Computed values

monoclinic hafnia (space group P2_1/c, monoclinic), pair made of indium at the hafnium position and niobium at the hafnium position, charge +1, spin 1/2, about C1 symmetry, nucleus: Hf with 7 O at 2.04 to 2.20 Å, 2.14 Å from the atom with the most spin by DD-PBE0 on HSE06 geometries (remark: the isotropic part lacks core polarization) → A_iso(¹⁷⁷Hf) -18.1 MHz, ¹⁷⁷Hf anisotropic hyperfine parameter b (A∥ = a + 2b) -0.75 MHz